{"compound": "amorphous In-Ga-Zn-O (In:Ga:Zn = 3:1:2)", "system": "Zn atom (bonded to 4 O at 1.87 to 2.04 Å), defect-free, quenched sample 5", "method": "HSE06 on r2SCAN geometries", "remark": "such values missed their lab check; a learned potential made the glass", "QCC C_Q for Zn-67 [MHz]": 24.4}
{"compound": "originally adsorbate-free diamond(100) with rows of non-buckled dimers in 2×1 order, with 7.9 O nm⁻² added by adsorption", "system": "reaction 1/2 O2(g) → O(surface), 1.01 nm² cell", "method": "rev-vdW-DF2//r2SCAN+rVV10", "remark": "r2SCAN+rVV10 missed its lab check on metals; a rebuilt layer, which a real surface needn't reach; r2SCAN+rVV10's magnetism here may be an artefact", "avg. reaction energy, zero to current coverage [eV]": -2.82, "incremental reaction energy, averaged from 4.0 per nm² up to this coverage [eV]": -2.78}
{"compound": "an isolated pair of neutral B and Sc atoms", "system": "lowest electronic state found, classical scattering by the repulsive part of the potential, by centre-of-mass energy", "method": "scalar-relativistic r2SCAN", "remark": "not checked against measurements", "diffusion cross-section Q⁽¹⁾ at E = 100 eV [Å²]": 1.88, "diffusion cross-section Q⁽¹⁾ at E = 300 eV [Å²]": 1.02, "diffusion cross-section Q⁽¹⁾ at E = 1000 eV [Å²]": 0.414, "diffusion cross-section Q⁽¹⁾ at E = 3000 eV [Å²]": 0.159}
{"compound": "gaseous InH3", "system": "name: indium trihydride", "method": "binary-encounter-Bethe (BEB) theory on Hartree-Fock orbitals with an ωB97M-V threshold", "remark": "not checked against measurements", "electron-impact ionization rate constant (Maxwellian EEDF, Te = 2 eV) [m³/s]": 2e-16, "electron-impact ionization rate constant (Maxwellian EEDF, Te = 3 eV) [m³/s]": 1.6e-15, "electron-impact ionization rate constant (Maxwellian EEDF, Te = 5 eV) [m³/s]": 9.5e-15, "electron-impact ionization rate constant (Maxwellian EEDF, Te = 10 eV) [m³/s]": 4.4e-14}
{"compound": "low-density a-InGaZnO4 model with ρ = 5.24 g·cm⁻³", "system": "O atom (neighbours Ga at 1.85 Å (which has 4 O), Ga at 1.88 Å (4 O), In at 2.23 Å (5 O); 2.75 Å from the defect) at interstitial H (charge -1; as H on metal; nearest metals In at 1.7 Å, Ga at 2.7 Å, Zn at 3.0 Å, Zn at 3.3 Å and Ga at 3.5 Å)", "method": "r²SCAN", "remark": "not checked against measurements; a learned potential made the glass; usually not the lowest form at this charge; without the cell's charged background, about 0.2 eV higher per unit of positive charge; with the core hole its sign may differ", "O 1s XPS binding energy shift (initial-state approximation) referenced to the mean of all O sites in the defect-free film [eV]": 0.33, "initial-state contribution to the O 1s binding energy shift, referenced to the same atom with no defect present [eV]": -0.39}
{"compound": "Si(nPr)Cl3 adsorbed on Ru(0001), with a quarter layer of O in hcp hollows (2×2)", "system": "coverage 0.99 per nm², intact", "method": "vdW-DF2", "remark": "not checked against measurements; at best metastable, as a reacted form is lower in r2SCAN+rVV10", "adsorption energy E_ads (negative = exothermic) [eV]": -0.70}
{"compound": "gas-phase reaction GaH2(CF3) → GaH + CHF3", "method": "PBE0-D3(BJ)", "remark": "not checked against measurements", "ΔH‡ (298 K), one step [kJ mol⁻¹]": 237.1, "one-step entropy change on activation at 298 K and 1 bar [J/(mol K)]": 8}
{"compound": "free-standing (001) slab of polar orthorhombic (Pca21) Hf0.5Zr0.5O2 with 6 cation layers", "system": "polar axis c, Hf and Zr in alternate planes, with 1 H2O taken up on each face per 26 Å² cell, faces named by its polarization as cut", "method": "one-shot HSE06 on r2SCAN+rVV10 orbitals and geometries", "remark": "not checked against measurements", "polymorph energy of the bulk from which the slab was cut, measured from the monoclinic (P21/c) bulk [meV per cation]": 66.7}
{"compound": "OH-covered Cu2O(100) (5.6 bridging OH per nm²), a model for native Cu oxide", "system": "reaction O-H* + RuO4 → O* and (RuO4·H)*, 1.43 nm² cell, gas at 10 Pa", "method": "transition-state theory on HSE06-D3(BJ)//r2SCAN+rVV10", "remark": "r2SCAN+rVV10 missed its lab check on sticking probabilities; an electron probably moves on adsorption; its electronic state is in doubt", "common logarithm of the forward reaction rate coefficient (per second, from the adsorbed state) at 250 °C": 6.5}
{"compound": "zincblende SiGe", "system": "germanium vacancy, an ordered alloy, charge -2, spin 1, about D2d symmetry, nucleus: Ge with 4 Si at 2.41 to 2.51 Å, 2.51 Å from the atom with the most spin, mean of 4 alike", "method": "HSE", "remark": "a lower, rearranged state exists; the state is in doubt", "Voronoi atomic spin population ρ [electrons]": 0.066, "site-projected net spin of s character (PAW sphere) [electrons]": 0.010, "l = 1 component of the spin population in the atom's PAW sphere [electrons]": 0.027, "atomic d spin population ρd (PAW sphere) [electrons]": 0.002}
{"compound": "4H-SiC", "system": "complex formed by substitutional phosphorus on the silicon site and the carbon self-interstitial, 4H polytype, charge 0, Cs symmetry, local vibrational mode: the 2nd highest of 4, shared by the defect's C and P", "method": "r²SCAN", "remark": "may lie within the host's longitudinal optical band", "¹²C→¹³C isotope shift of the harmonic frequency for the defect's C atom [1/cm]": -15.9, "harmonic frequency shift on substituting ¹³C for ¹²C at a neighbouring site 1.40 Å from the defect C atom [1/cm]": -11.6}
{"compound": "Si adatom on Ru/Si-terminated Pnma Ru2Si(010)", "system": "ideal cut", "method": "r²SCAN", "remark": "not checked against measurements; this ideal face wouldn't be stable in equilibrium", "effective formation energy for the stoichiometric composition of the bulk at 300 °C, relative to that bulk [eV]": -0.08}
{"compound": "(110) surface of molybdenum with a 2×1 superstructure of oxygen in threefold hollows at half-monolayer coverage", "system": "C atom (in C3H9Si; bonded to 3 H and Si; one of 3 alike) of reacted SiMe3(OEt) (split into C3H9Si (on O) and C2H5O (on Mo)), coverage 0.89 per nm²", "method": "RPBE ΔSCF on r2SCAN+rVV10 geometries", "remark": "not checked against measurements; other products may be lower", "core-level C 1s binding-energy shift (relative to C bonded to 3 H and Si in gaseous SiMe3(OEt), after adding the adsorbate-free surface's work function) [eV]": -0.62}
{"compound": "dimerized Si(100)-(2×1) with one terminal Si-H bond per dimer atom", "system": "etch step (*Si)SiBr3 + HBr(g) → *SiH + SiBr4(g) (HBr breaking the last Si-Si back bond; once the site has reacted with 2 HBr), 1.18 nm² cell", "method": "transition-state theory on HSE06-D3(BJ)//r2SCAN+rVV10 with a ωB97M-V cluster correction", "remark": "r2SCAN+rVV10 missed its lab check on barriers; a lower path may exist", "decadic logarithm of the barrier-crossing frequency per vacant site in s⁻¹ from the gas at 1 Torr and 25 °C": -29.3, "decadic logarithm of the barrier-crossing frequency per vacant site in s⁻¹ from the gas at 1 Torr and 250 °C": -15.5, "decadic logarithm of the barrier-crossing frequency per vacant site in s⁻¹ from the gas at 1 Torr and 600 °C": -8.0, "log10(k/s⁻¹) for barrier crossing from the adsorbed state at 25 °C": -23.6, "log10(k/s⁻¹) for barrier crossing from the adsorbed state at 250 °C": -8.5}
{"compound": "an adlayer of atomic I on Si-terminated C49-TiSi2(021) (axes a < c < b)", "system": "1.36 nm² cell", "method": "optB88-vdW//rev-vdW-DF2", "remark": "not checked against measurements; the surface itself rearranges", "average formation energy per adsorbate at a coverage of 8.8 nm⁻², relative to gas-phase I2 [eV]": -1.07}
{"compound": "C-doped InP (F-43m, 3.1×10²⁰ cm⁻³, 1.56% of P sites substituted)", "system": "periodic array of neutral dopants, at the undoped r2SCAN+rVV10 lattice, no spin-orbit coupling", "method": "LAK on r2SCAN geometries", "remark": "not checked against measurements", "EF depth below EV (undoped host in the RBA, same hole density p) [eV]": 0.106, "density of states at the Fermi energy for a rigid-band model of the pristine host with equal hole density [per eV per cm³]": 4.4e+21}
{"compound": "Al1 As4 In3", "space_group": "No. 215", "system": "substitutional hydrogen on the arsenic site, an ordered alloy", "method": "r2SCAN+rVV10", "nearest-neighbour H–Al distance, charge state +2 [angstrom]": 1.64, "off-centre displacement of the H atom at charge +2 [angstrom]": 0.76, "nearest-neighbour H–Al distance, charge state 0 [angstrom]": 1.70, "off-centre displacement of the H atom at charge 0 [angstrom]": 1.29}
{"compound": "polar orthorhombic (Pca21) ZrO2 with Y on 3.12% of the cation sites and F on 1.56% of the anion sites", "system": "stress-free, one quasi-random Zr31YO63F cell", "method": "r2SCAN+rVV10", "effective coordination number of fluorine": 3.0, "mean bond length at F sites [angstrom]": 2.218}
{"compound": "dried amorphous SiO2, with strained, exposed Si and 1.4 free OH per nm²", "system": "C atom (bonded to 3 H and C; one of 4 alike) of intact adsorbed Hf(NEtMe)4, coverage 0.69 per nm²", "method": "r2SCAN ΔSCF on r2SCAN+rVV10 geometries", "remark": "its lab check passed, but had no case like this; one small patch, and a learned potential made the glass; the surface is metastable, as it has a lower form; at best metastable, as a reacted form is lower", "C 1s binding energy (referenced to the vacuum level of the adsorbate-free surface, calibrated to one measured line) [eV]": 290.18}
{"compound": "amorphous In-Ga-Zn oxide (In:Ga:Zn = 3:2:1)", "system": "O atom (bonded to 1 In and 2 Ga; 2.78 Å from the defect) at interstitial H (charge -1; as H on metal; nearest metals Ga at 1.6 Å, In at 2.5 Å, In at 2.7 Å, Ga at 3.2 Å and Ga at 3.3 Å)", "method": "r²SCAN", "remark": "not checked against measurements; a learned potential made the glass; usually not the lowest form at this charge; includes a lasting rearrangement of the glass; without the cell's charged background, about 0.2 eV higher per unit of positive charge; with the core hole its sign may differ", "O 1s XPS binding energy shift (initial-state approximation) referenced to the mean of all O sites in the defect-free film [eV]": -0.22, "initial-state contribution to the O 1s binding energy shift, referenced to the same atom with no defect present [eV]": -0.35}
{"compound": "bare (110) face of RuAl", "system": "N atom (bonded to 2 H, and to 2 Ru of the surface) of intact adsorbed NH2, coverage 1.00 per nm²", "method": "r2SCAN ΔSCF on r2SCAN+rVV10 geometries", "remark": "its lab check passed, but had no case like this", "binding energy Eb of the nitrogen 1s level with respect to the Fermi energy after calibration to one experimental line [eV]": 398.37}
{"compound": "trisilylamine adsorbed on θ-TaN(0001), with a full layer of NH in the places of the next N", "system": "coverage 1.12 per nm², intact", "method": "r2SCAN+rVV10", "remark": "an idealized termination", "substrate deformation energy E_def,sub [eV]": 0.00, "adsorbate preparation energy [eV]": 0.05, "interaction energy of the strained adsorbate and surface in the distortion/interaction analysis [eV]": -0.59, "dispersion component of the adsorption energy from the nonlocal correlation functional [eV]": -0.44}
{"compound": "C1 Ta1", "space_group": "No. 225", "system": "substitutional aluminum on the carbon site", "method": "r²SCAN", "remark": "not checked against measurements", "solution energy of Al relative to bulk Al and diamond [eV]": 5.99}
{"compound": "loss of O⁻ from IrO2H2 on gas-phase electron attachment to leave neutral Ir(O)H2", "method": "r2SCAN-D4//ωB97X-D3(BJ)", "remark": "not checked against measurements", "thermodynamic threshold energy at 0 K [eV]": 3.73}
{"compound": "CH2CHCHC(ads) → CHCHCHC(ads) + H(ads) on TiSi(210) (Si termination, b < c < a setting)", "method": "harmonic transition-state theory on RPBE//rev-vdW-DF2", "log10(kf/s⁻¹) at 200 °C": 4.1, "log10(kf/s⁻¹) at 300 °C": 5.6, "log10(kf/s⁻¹) at 400 °C": 6.7, "300 °C reverse rate constant per site at unit coverages, log10(k/s⁻¹)": 4.0}
{"compound": "amorphous MoO3 surface (4.1 OH nm⁻²) representing the native oxide on Mo relative to the amorphous SiO2 surface (4.1 OH nm⁻²)", "system": "initial uptake of tetrakis(dimethylamido)molybdenum with no inhibitor, precursor at 10 Pa", "method": "transition-state theory on rev-vdW-DF2//r2SCAN+rVV10 (no better than guessing on published processes)", "remark": "this method missed its lab check on sticking probabilities; first steps on ideal surfaces, not a film's selectivity; one patch of a glass that a learned potential made; the slab has a lower form; this approach missed its lab check on selectivity; uptake on SiO2 may be too high; uptake on oxidised Mo may be too high", "decades of uptake selectivity, oxidised Mo over SiO2, at 150 °C": 0.0, "decades of uptake selectivity, oxidised Mo over SiO2, at 250 °C": 0.0, "decades of uptake selectivity, oxidised Mo over SiO2, at 350 °C": 0.0}
{"compound": "I dissociation step SiIOC(CH3)(CHC(CH3)(O))(ad) → SiOC(CH3)(CHC(CH3)(O))(ad) + I(ad) on the Si-terminated RhSi(011) slab (MnP-type bulk cell with b < a < c)", "method": "RPBE//rev-vdW-DF2", "forward barrier Ea,fwd, referenced to the adsorbed reactant [eV]": 0.81}
{"compound": "amorphous In-Ga-Zn-O (In:Ga:Zn = 1:1:2)", "system": "Zn atom (bonded to 4 O; 3.78 Å from the defect) at an O vacancy holding one H (charge +1; as H on metal; the missing O was bonded to 1 In, 1 Ga and 2 Zn; nearest metals Zn at 2.0 Å, Zn at 2.0 Å, In at 2.2 Å, Ga at 2.5 Å and Zn at 3.4 Å)", "method": "r²SCAN", "remark": "such values missed their lab check; a learned potential made the glass", "QCC C_Q for Zn-67 [MHz]": -19.8, "quadrupolar asymmetry parameter ηQ": 0.65}
{"compound": "free-standing (001) slab of polar orthorhombic (Pca21) HfO2 with 2 cation layers", "system": "polar axis c, bare, faces named by its polarization as cut", "method": "LDA on r2SCAN+rVV10 geometries", "remark": "not checked against measurements", "polymorph energy of the bulk from which the slab was cut, measured from the monoclinic (P21/c) bulk [meV per cation]": 48.6}
{"compound": "the gas-phase dissociative electron attachment e⁻ + GeH2 → GeH⁻ + H", "method": "CCSD(T)//ωB97X-D3(BJ)", "remark": "not checked against measurements", "thermodynamic threshold energy at 0 K [eV]": 1.77}
{"compound": "gas-phase insertion MoH2Cp2 + SiCl2 → MoH(SiHCl2)Cp2", "method": "ωB97X-D3(BJ)", "transition-state entropy at 298 K and 1 bar (relative to the separated reactants, singlet path) [J/(mol K)]": -170.3, "zero-point contribution to the transition-state enthalpy (relative to the separated reactants, singlet path) [kJ/mol]": -0.6}
{"compound": "zinc-blende BP", "space_group": "F-43m", "system": "W on B's site, charge +1, 2 unpaired electrons, no free-carrier scattering", "method": "HSE06 (partly with r2SCAN force constants) + T-matrix and Boltzmann transport", "remark": "the same calculation in r2SCAN missed its lab check on dopants that give free carriers; leaves out scattering by the defect's spin or reorientation; from a small supercell, whose images affect the defect strongly", "κph (T = 300 K, n_def = 1 × 10¹⁷ cm⁻³) [W m-1 K-1]": 527, "kL (300 K, defect conc. 1e18 cm⁻³) [W m-1 K-1]": 484, "κ_lat(300 K) at a defect concentration of 1×10¹⁹ cm⁻³ [W m-1 K-1]": 325, "300 K lattice thermal conductivity at a defect density of 1E20 cm-3 [W m-1 K-1]": 113}